The reaction [CHO2]* + MoO2Cl2 → Cl* + [CHO2]MoO2Cl at a full inhibitor layer of HCOOH (bound by HCOOH + NH2* → CHO2* + NH3; 4.3 per nm²), less one molecule per cell, on amorphous Si3N4 with 4.3×10¹⁴ cm⁻² NH2 and 4.3×10¹⁴ cm⁻² NH (supercell area of 1.16 nm²) was studied in optB88-vdW//r2SCAN+rVV10 (remark: not checked against measurements; its edge-sharing tetrahedra may be unusually reactive; one patch of a glass that a learned potential made; the slab has a lower form), where its reaction energy (from the separated reactants to the adsorbed products) equals -0.17 eV. The reaction Hf(NEtMe)4 → Hf(NEtMe)3* + NEtMe* (Hf(NEtMe)4 = tetrakis(ethylmethylamido)hafnium) on bare Ru(0001) (1.01 nm² cell) was studied in rev-vdW-DF2//r2SCAN+rVV10 (remark: not checked against measurements), where its reaction energy (from the separated reactants to the adsorbed products) equals -2.42 eV. Within optB88-vdW//rev-vdW-DF2, the surface reaction MoHO2I* + H* ⟶ MoO2I* + H2* on the Mo(110) slab (remark: this method puts whole depositions too far uphill; a bond is so stretched that an adsorbate may be little more than its pieces) is found to have a reaction energy (each species adsorbed separately) of 0.72 eV. Within RPBE//rev-vdW-DF2, the reaction MoO2(NH)Cl2* → MoO2(NH)Cl* + Cl* on Mo/N-terminated β-Mo2N(001) (remark: this method puts whole depositions too far uphill; the program warned about an electronic state) is found to have a reaction energy (each species adsorbed separately) of -0.91 eV.